BaCaGe (Pnma, orthorhombic), (100) surface plane, 4.2 Å thick by r²SCAN -> E_surf 0.54 J m-2
AgMnSe2 (P-3m1), (11-20) surface, 7.5 Å film by HSE (remark: doubtful: it includes the strain energy of another functional's geometry) -> E_surf 0.36 J m-2
LiMnF₄ (P2₁/c, monoclinic), (010) surface plane, 7.0 Å thick by LDA+U (remark: doubtful: it includes the strain energy of another functional's geometry) -> E_surf 0.64 J m-2
Ti₈N₃O₂ (C2/m, monoclinic), (110) surface plane, 10.1 Å thick by LDA (remark: doubtful: it includes the strain energy of another functional's geometry) -> E_surf 2.58 J m-2
Au4Ag3Sn2 (C2/m), (110) surface, 7.7 Å film by r2SCAN+D3(BJ) (remark: doubtful: it includes the strain energy of another functional's geometry) -> E_surf 1.06 J m-2
RuCuAl₂ (Fm3̄m, cubic), (110) surface plane, 8.4 Å thick by r²SCAN -> E_surf 1.55 J m-2
Ba₂AuCuAs₂ (P6̄m2, hexagonal), (112̄0) surface plane, 4.4 Å thick by PET-MAD-S 1.6 (machine-learned potential) -> E_surf 0.65 J m-2
TiMo3 (P21/m), (010) surface, 8.8 Å film by PET-MAD-S 1.6 (machine-learned potential) -> E_surf 2.85 J m-2
Ru₂CoNi (R3̄m, rhombohedral), (112̄0) surface plane, 7.8 Å thick by HSE (remark: doubtful: it includes the strain energy of another functional's geometry) -> E_surf 2.25 J m-2
Mo₄Cr (I4/m, tetragonal), (110) surface plane, 9.7 Å thick by r2SCAN+rVV10 -> E_surf 3.68 J m-2
BaCuSn (C2/m, monoclinic), (110) surface plane, 8.3 Å thick by r²SCAN -> E_surf 0.85 J m-2
Ca4La2As3O2 (I4/mmm), (101) surface, 4.4 Å film by LDA (remark: doubtful: it includes the strain energy of another functional's geometry) -> E_surf 0.89 J m-2
Pd3NiSb8 (R-3), (0001) surface, 11.1 Å film by HSE (remark: doubtful: it includes the strain energy of another functional's geometry) -> E_surf 0.90 J m-2
K₂OsO₂Cl₄ (I4/mmm, tetragonal), (101) surface plane, 10.8 Å thick by r²SCAN -> E_surf 0.08 J m-2
TlCl (Fm3̄m, cubic), (001) surface plane, 19.0 Å thick by GGA-PBEsol -> E_surf 0.08 J m-2
ScAu₂Al (Fm3̄m, cubic), (110) surface plane, 11.5 Å thick by PET-OMat-S (machine-learned potential) -> E_surf 1.05 J m-2
Ir₂AuZn₃ (P4/mmm, tetragonal), (110) surface plane, 6.5 Å thick by WC (remark: doubtful: it includes the strain energy of another functional's geometry) -> E_surf 1.78 J m-2
L12 NbRu₃, (311) surface plane, 7.0 Å thick by r²SCAN -> E_surf 2.88 J m-2
SrO₃ (Aea2, orthorhombic), (010) surface plane, 12.9 Å thick by r2SCAN+SOC -> E_surf 0.58 J m-2
V₄MoMn₅ (P4/mmm, tetragonal), (110) surface plane, 8.1 Å thick by r2SCAN+rVV10 (remark: doubtful: it includes the strain energy of another functional's geometry) -> E_surf 3.65 J m-2
MoPt (P4/mmm, tetragonal), (101) surface plane, 6.8 Å thick by LDA (remark: doubtful: it includes the strain energy of another functional's geometry) -> E_surf 2.66 J m-2
Zr₄NbN₄ (I4/m, tetragonal), (100) surface plane, 7.1 Å thick by PET-MAD-S 1.6 (machine-learned potential) -> E_surf 2.34 J m-2
Zr5Mo (P4/mmm), (101) surface, 12.7 Å film by r²SCAN (remark: doubtful: the cells may differ in a second way, such as a distortion that only some of them made, so their differences needn't come from the stated change) -> E_surf 1.89 J m-2
CaLaCuGa (F4̄3m, cubic), (110) surface plane, 5.1 Å thick by r²SCAN -> E_surf 0.79 J m-2
Ga2GeO5 (Cmcm), (010) surface, 9.8 Å film by HSE -> E_surf 1.12 J m-2
Hf₃Zr₂CN₄ (I4mm, tetragonal), (110) surface plane, 4.5 Å thick by r²SCAN -> E_surf 1.71 J m-2
AuAg (Pmma, orthorhombic), (001) surface plane, 10.0 Å thick by AM05 -> E_surf 1.12 J m-2
IrB (Pnma), (010) surface, 5.7 Å film by r²SCAN (remark: doubtful: it includes the strain energy of another functional's geometry) -> E_surf 2.17 J m-2
ordered Hf₀.₅Zr₁.₅N (Amm2, orthorhombic), (010) surface plane, 7.6 Å thick by HSE (remark: doubtful: it includes the strain energy of another functional's geometry) -> E_surf 2.23 J m-2
Ag8In (I4/mmm), (001) surface, 8.3 Å film by GGA-PBEsol -> E_surf 1.09 J m-2
CrTaC₂ (P4/mmm, tetragonal), (110) surface plane, 10.8 Å thick by HSE (remark: doubtful: it includes the strain energy of another functional's geometry) -> E_surf 1.99 J m-2
BaPd₅Ga₂ (Immm, orthorhombic), (010) surface plane, 10.6 Å thick by HSEsol (remark: doubtful: it includes the strain energy of another functional's geometry) -> E_surf 1.30 J m-2